Simulation summary

Crystal	Symmetry	Case	Method	Remark	Result
Cs2NaTiF6	Fm-3m	(110) surface, 9.3 Å film	LDA	doubtful: it includes the strain energy of another functional's geometry	surface energy γ 0.52 J m-2
(001)-oriented orthorhombic V2TaNbO8 surface	Immm	thickness t = 10.0 Å	HSE06	doubtful: it includes the strain energy of another functional's geometry	surface energy γ 0.58 J m-2
NiSnSb	R-3m	-	PBEsol+DMFT	-	maximum dynamically screened moment of a d shell in the paramagnetic state 0.049 μB; largest instantaneous d-shell magnetic moment 0.955 μB
(11-20)-oriented trigonal Nb2WMoC4 surface	P3m1	thickness t = 4.4 Å	r2SCAN	-	surface energy γ 3.13 J m-2
rhombohedral HfZrNbN2	R3m	B incorporated on the N sublattice (B_N) (next to 3 Hf and 3 Zr), x_B = 7.14%	r2SCAN	-	lattice parameter a 3.199 angstrom; length of lattice vector c 23.10 angstrom; average distance from the dopant site to its 6 nearest neighbors 2.297 angstrom; change in average atomic volume 0.985 %
tetragonal Hf4ZrC4	I4/m	Si incorporated on the C sublattice (Si_C), 1-in-16 replacement	HSE06	doubtful: it includes the strain energy of another functional's geometry	substitution energy E_sub 2.94 eV
PtS2O8	C2/m	neutral Cu interstitial, 33-atom cell, from the pure elements	MACE-MPA-0+D3(BJ) (machine-learned potential)	-	formation energy E_f -0.23 eV
Sr2CoOsO6	I4/m	(100) surface, 11.0 Å film	HSE06	doubtful	largest atomic spin magnetic moment 2.967 μB
trigonal CaPtGe	P31m	neutral vacancy on the Pt sublattice (V_Pt) (next to 3 Ca and 6 Ge), 27-atom supercell, referenced to the pure elements	PET-OMat-S (machine-learned potential)	-	formation energy E_f 2.05 eV
monoclinic Co2Ni4CuPt3	C2	-	EAM (force field)	-	bulk modulus 196 GPa
(101)-oriented tetragonal RhCu2Al3 surface	P4/mmm	thickness t = 11.4 Å	r2SCAN+SOC	-	computed Eg 0.00 eV
tetragonal Mg2CdZnO4	P4/mmm	neutral vacancy on the Mg sublattice (V_Mg) (site 2 of 2), 32-atom supercell, referenced to the pure elements	PBEsol+D3(BJ)	doubtful: it includes the strain energy of another functional's geometry	formation energy E_f 7.34 eV
SrCaNi3	P3m1	(11-20) surface, 8.0 Å film	TASK	-	workfunction 2.48 eV
(100)-oriented orthorhombic Zr5FePt2 surface	Pbam	thickness t = 3.6 Å	N12	-	density of states within about 0.2 eV of the Fermi energy 0.961 states/eV per atom
CuBC4N4	P-43m	-	PBEsol	-	computed Eg 3.31 eV
rhombohedral RbCaCl3	R3c	neutral vacancy on the Cl sublattice (V_Cl), 30-atom supercell, referenced to the pure elements	HSE06	doubtful: it includes the strain energy of another functional's geometry	formation energy E_f 4.51 eV